{"compound": "m-hafnium oxide", "system": "S_O–V_O pair, charge -2, on the O site with 3 Hf at 2.04 to 2.14 Å, atom: O with 4 Hf at 2.02 to 2.37 Å and 1 S at 2.54 Å, 2.5 Å from the defect", "method": "r2SCAN ΔSCF", "remark": "such values missed their lab check", "O 1s binding energy shift with respect to the corresponding site in the pristine bulk [eV]": -0.78, "O 1s core-level shift with respect to the site-averaged pristine bulk value [eV]": -0.54, "O 1s BE shift due to initial-state effects, relative to the same lattice site in the pristine bulk [eV]": -0.67, "final-state contribution to the O 1s core-level shift relative to the same site in the perfect crystal [eV]": -0.11}
{"compound": "ZrO2/SiO2 gate stack on Si(001)", "system": "O atom (bonded to 2 Si at 1.64 Å with an angle of 149°; 1.6 Å from the defect's centre; at the Si/SiO2 interface at the channel's lower face) at a Si dangling bond (backed by two Si and one O) (charge 0; spin moment 1 μB; 0.5 Å into the Si from the Si/SiO2 interface at the channel's lower face) in a stack", "method": "r2SCAN ΔSCF on HSE06 geometries", "remark": "atoms' shifts narrowly missed their lab check; one small model of the interface; the mean of any spin-split line", "ΔE_B(O 1s) relative to the average inside the defect-free amorphous SiO2 on the upper channel surface [eV]": -1.24}